Simulation summary

formula	system	theory	remark	log10 of the W(110)/Si3N4 uptake rate ratio at 150 °C	log10 of the W(110)/Si3N4 uptake rate ratio at 250 °C	log10 of the W(110)/Si3N4 uptake rate ratio at 350 °C
bare W(110) vs. amorphous Si3N4, NH2 and NH densities 4.3 and 4.3 nm⁻²	initial uptake of Mo(CO)6 after the inhibitor 2,2,6,6-tetramethyl-3,5-heptanedione (enol) (100 Pa; a layer with a one-molecule gap in each cell wherever it stays), precursor partial pressure 10 Pa	transition-state theory on rev-vdW-DF2//r2SCAN+rVV10 (no better than guessing on published processes)	this method missed its lab check on sticking probabilities; first steps on ideal surfaces, not a film's selectivity; one patch of a glass that a learned potential made; the slab has a lower form; this approach missed its lab check on selectivity; uptake on W(110) may be too high	13.2	11.5	10.3